K2OsI2Cl4 in #12 by r²SCAN+rVV10 => electron effective mass for density of states calculations 2.6 m₀, 300 K effective density of conduction-band states N_C 1.1e+20 per cm³, energy separation to the next conduction band of the same spin 0.09 eV, m_h* 7.9 m₀, m_h* (DOS) 9.8 m₀, effective density of states in the valence band at 300 K 7.7e+20 per cm³
K2SrP2O7 in #14 by r²SCAN => electron effective mass for density of states calculations 0.52 m₀, 300 K effective density of conduction-band states N_C 9.3e+18 per cm³, energy distance from the lowest conduction band to the next 0.59 eV, m_h* 13 m₀, m_h* (DOS) 10 m₀, effective density of states in the valence band at 300 K 8.5e+20 per cm³
CsYCo2Br8 (cesium yttrium cobalt bromide) in #12 by r²SCAN+U+rVV10 => electron effective mass for density of states calculations 19 m₀, 300 K effective density of conduction-band states N_C 2.1e+21 per cm³, energy separation to the next conduction band of the same spin 0.21 eV, m_h* 8.2 m₀, m_h* (DOS) 10 m₀, effective density of states in the valence band at 300 K 8.5e+20 per cm³
CuInSiTe4 in #82 by r²SCAN+rVV10 => electron effective mass for density of states calculations 0.88 m₀, 300 K effective density of conduction-band states N_C 2.1e+19 per cm³, energy distance from the lowest conduction band to the next 0.00 eV, m_h* 0.54 m₀, m_h* (DOS) 1.0 m₀, effective density of states in the valence band at 300 K 2.6e+19 per cm³
C6H4Cu2N4S2 in #14 by r²SCAN+rVV10 => electron effective mass for density of states calculations 8.8 m₀, 300 K effective density of conduction-band states N_C 6.6e+20 per cm³, energy distance from the lowest conduction band to the next 0.00 eV, m_h* 1.9 m₀, m_h* (DOS) 3.5 m₀, effective density of states in the valence band at 300 K 1.7e+20 per cm³
orthorhombic Ca2Ge by r²SCAN => electron effective mass for density of states calculations 0.40 m₀, 300 K effective density of conduction-band states N_C 6.5e+18 per cm³, energy distance from the lowest conduction band to the next 0.58 eV, m_h* 0.47 m₀, m_h* (DOS) 0.84 m₀, effective density of states in the valence band at 300 K 1.9e+19 per cm³
La3Re2O10 (lanthanum rhenium oxide) in #12 by r²SCAN => electron effective mass for density of states calculations 3.9 m₀, 300 K effective density of conduction-band states N_C 2e+20 per cm³, energy separation to the next conduction band of the same spin 0.18 eV, m_h* 12 m₀, m_h* (DOS) 9.6 m₀, effective density of states in the valence band at 300 K 7.5e+20 per cm³
FrRbSnO3 (francium rubidium tin oxide) in #15 by r²SCAN => electron effective mass for density of states calculations 0.36 m₀, 300 K effective density of conduction-band states N_C 5.4e+18 per cm³, energy distance from the lowest conduction band to the next 2.72 eV, m_h* 2.2 m₀, m_h* (DOS) 7.5 m₀, effective density of states in the valence band at 300 K 5.2e+20 per cm³
InTiPSe5 in #12 by r²SCAN+rVV10 => electron effective mass for density of states calculations 3.8 m₀, 300 K effective density of conduction-band states N_C 1.9e+20 per cm³, energy distance from the lowest conduction band to the next 0.33 eV, m_h* 0.74 m₀, m_h* (DOS) 1.5 m₀, effective density of states in the valence band at 300 K 4.5e+19 per cm³
K2Be3SiAs4 in #21 by r²SCAN => electron effective mass for density of states calculations 1.0 m₀, 300 K effective density of conduction-band states N_C 2.7e+19 per cm³, energy distance from the lowest conduction band to the next 0.12 eV, m_h* 0.40 m₀, m_h* (DOS) 3.1 m₀, effective density of states in the valence band at 300 K 1.4e+20 per cm³
Li6Sr3Nb2O11 in Pmma by r²SCAN => electron effective mass for density of states calculations 2.5 m₀, 300 K effective density of conduction-band states N_C 1e+20 per cm³, energy distance from the lowest conduction band to the next 0.04 eV, m_h* 3.1 m₀, m_h* (DOS) 4.0 m₀, effective density of states in the valence band at 300 K 2e+20 per cm³
BaVF6 in C2/m by r²SCAN+U => electron effective mass for density of states calculations 7.9 m₀, 300 K effective density of conduction-band states N_C 5.6e+20 per cm³, energy separation to the next conduction band of the same spin 0.00 eV, energy of the opposite-spin conduction band minimum above the CBM 0.72 eV, m_h* 19 m₀, m_h* (DOS) 7.8 m₀
GdYFe2O6 (gadolinium yttrium iron oxide) in #26 by r²SCAN+U => electron effective mass for density of states calculations 3.9 m₀, 300 K effective density of conduction-band states N_C 1.9e+20 per cm³, energy separation to the next conduction band of the same spin 0.02 eV, m_h* 2.5 m₀, m_h* (DOS) 2.9 m₀, effective density of states in the valence band at 300 K 1.3e+20 per cm³
MgCoSiO4 in #62 by r²SCAN+U => electron effective mass for density of states calculations 14 m₀, 300 K effective density of conduction-band states N_C 1.3e+21 per cm³, energy separation to the next conduction band of the same spin 0.00 eV, m_h* 4.9 m₀, m_h* (DOS) 4.2 m₀, effective density of states in the valence band at 300 K 2.2e+20 per cm³
HgS (mercury sulfide) in #217 by r²SCAN+rVV10 => electron effective mass for density of states calculations 0.075 m₀, 300 K effective density of conduction-band states N_C 5.1e+17 per cm³, energy distance from the lowest conduction band to the next 3.17 eV, m_h* 1.3 m₀, m_h* (DOS) 2.4 m₀, effective density of states in the valence band at 300 K 9.6e+19 per cm³
MnRhPuO6 in C2/c by r²SCAN+U => electron effective mass for density of states calculations 2.4 m₀, 300 K effective density of conduction-band states N_C 9.5e+19 per cm³, energy separation to the next conduction band of the same spin 0.08 eV, energy of the opposite-spin conduction band minimum above the CBM 1.05 eV, m_h* 2.6 m₀, m_h* (DOS) 2.4 m₀
rock-salt NaF in #225 by r²SCAN => electron effective mass for density of states calculations 0.57 m₀, 300 K effective density of conduction-band states N_C 1.1e+19 per cm³, m_h* 6.6 m₀, m_h* (DOS) 13 m₀, effective density of states in the valence band at 300 K 1.1e+21 per cm³, ΔE(VB1–VB2) 0.00 eV
Sr3H5Br in #63 by r²SCAN => electron effective mass for density of states calculations 1.2 m₀, 300 K effective density of conduction-band states N_C 3.4e+19 per cm³, energy distance from the lowest conduction band to the next 0.46 eV, m_h* 0.88 m₀, m_h* (DOS) 1.3 m₀, effective density of states in the valence band at 300 K 3.7e+19 per cm³
NaGeP in #160 by r²SCAN+rVV10 => electron effective mass for density of states calculations 1.1 m₀, 300 K effective density of conduction-band states N_C 2.8e+19 per cm³, energy distance from the lowest conduction band to the next 1.28 eV, m_h* 0.45 m₀, m_h* (DOS) 3.3 m₀, effective density of states in the valence band at 300 K 1.5e+20 per cm³
half-Heusler HfRhSb in F-43m by r²SCAN => electron effective mass for density of states calculations 3.5 m₀, 300 K effective density of conduction-band states N_C 1.6e+20 per cm³, energy distance from the lowest conduction band to the next 0.43 eV, m_h* 0.50 m₀, m_h* (DOS) 1.7 m₀, effective density of states in the valence band at 300 K 5.5e+19 per cm³
BaVAsO6 in #149 by r²SCAN => electron effective mass for density of states calculations 1.6 m₀, 300 K effective density of conduction-band states N_C 5e+19 per cm³, energy distance from the lowest conduction band to the next 0.92 eV, m_h* 2.5 m₀, m_h* (DOS) 3.2 m₀, effective density of states in the valence band at 300 K 1.4e+20 per cm³
CsTbCdSe3 in Cmcm by r²SCAN+rVV10 => electron effective mass for density of states calculations 0.86 m₀, 300 K effective density of conduction-band states N_C 2e+19 per cm³, energy distance from the lowest conduction band to the next 0.13 eV, m_h* 0.78 m₀, m_h* (DOS) 1.2 m₀, effective density of states in the valence band at 300 K 3.2e+19 per cm³
TlPaCl5 (thallium protactinium chloride) in #15 by r²SCAN+rVV10 => electron effective mass for density of states calculations 16 m₀, 300 K effective density of conduction-band states N_C 1.6e+21 per cm³, energy separation to the next conduction band of the same spin 0.10 eV, m_h* (DOS) 28 m₀, effective density of states in the valence band at 300 K 3.8e+21 per cm³, energy offset ΔE to the next same-spin valence band 2.46 eV
NaAgNpCl6 (sodium silver neptunium chloride) in #163 by r²SCAN+rVV10 => electron effective mass for density of states calculations 15 m₀, 300 K effective density of conduction-band states N_C 1.5e+21 per cm³, energy separation to the next conduction band of the same spin 0.00 eV, energy of the opposite-spin conduction band minimum above the CBM 0.54 eV, m_h* 6.1 m₀, m_h* (DOS) 5.7 m₀